{"compound": "BiNSe2F6", "space_group": "Cmmm", "method": "DFT-PBEsol", "remark": "doubtful: it includes the strain energy of another functional's geometry", "E_form [eV/atom]": -1.14}
{"compound": "Ba2ZrO2Se2", "space_group": "I4/mmm", "method": "DFT-HSE06", "E_form [eV/atom]": -2.66}
{"compound": "Pd2PtGa2", "space_group": "C2", "method": "mBEEF", "remark": "doubtful: it includes the strain energy of another functional's geometry", "E_form [eV/atom]": -0.59}
{"compound": "CaFeNiSi2", "space_group": "C2", "method": "SevenNet-0 (machine-learned potential)", "E_form [eV/atom]": -0.59}
{"compound": "Lu3Rh2Pt", "space_group": "P4/mmm", "method": "MS-PBEl", "E_form [eV/atom]": -1.05}
{"compound": "K2Li4UO6", "space_group": "P-3m1", "method": "DFT-r2SCAN", "E_form [eV/atom]": -2.31}
{"compound": "AuSnSb", "space_group": "P-43m", "method": "DFT-PBEsol", "E_form [eV/atom]": -0.07}
{"compound": "SrCd4Mg", "space_group": "P4/mmm", "method": "DFT-PBEsol", "E_form [eV/atom]": -0.16}
{"compound": "CoNi5Si3", "space_group": "I-4m2", "method": "DFT-r2SCAN", "E_form [eV/atom]": -0.36}
{"compound": "Mg3Be3Se5Te", "space_group": "P3m1", "method": "AM05", "remark": "doubtful: it includes the strain energy of another functional's geometry", "E_form [eV/atom]": -0.82}
{"compound": "BaHf4O9", "space_group": "Pmmn", "method": "DFT-r2SCAN", "remark": "doubtful: two programs disagree under PBEsol", "E_form [eV/atom]": -3.78}
{"compound": "La2NiTiO6", "space_group": "R-3", "method": "DFT-r2SCAN", "remark": "not the ground state", "E_form [eV/atom]": -3.20}
{"compound": "Ni5Cu3", "space_group": "Cmmm", "method": "r²SCAN+rVV10", "E_form [eV/atom]": 0.06}
{"compound": "NbAu4", "space_group": "I4/mmm", "method": "DFT-HSE06", "E_form [eV/atom]": -0.07}
{"compound": "tetragonal Ru2Si3", "method": "PET-OMat-S (machine-learned potential)", "E_form [eV/atom]": -0.57}
{"compound": "MnRu2Li", "space_group": "Fm-3m", "method": "DFT (LDA)", "remark": "not the ground state; doubtful: it includes the strain energy of another functional's geometry", "E_form [eV/atom]": 0.18}
{"compound": "NbMo2Se4Te2", "space_group": "P3m1", "method": "rev-vdW-DF2", "E_form [eV/atom]": -0.54}
{"compound": "Ba3SrGe2O8", "space_group": "Amm2", "method": "DFT-PBEsol", "E_form [eV/atom]": -2.50}
{"compound": "Y2Zn2Cd", "space_group": "P4/mbm", "method": "DFT-r2SCAN", "E_form [eV/atom]": -0.41}
{"compound": "TaNbCo4", "space_group": "P-3m1", "system": "P-3m1 ordered phase, 62% dissimilar pairs", "method": "MACE-MPA-0 (machine-learned potential)", "E_form [eV/atom]": -0.19}
{"compound": "LaPdSn2", "space_group": "P4/nmm", "method": "DFT-r2SCAN", "E_form [eV/atom]": -0.71}
{"compound": "Sn2VS4Te2", "space_group": "Cm", "method": "PET-OMat-S (machine-learned potential)", "remark": "doubtful: it includes the strain energy of another functional's geometry", "E_form [eV/atom]": -0.34}
{"compound": "SrCuAs", "space_group": "P6_3/mmc", "method": "DFT-r2SCAN", "E_form [eV/atom]": -0.95}
{"compound": "Li2Cd2PSb", "space_group": "R3m", "method": "PET-OMat-S (machine-learned potential)", "E_form [eV/atom]": -0.40}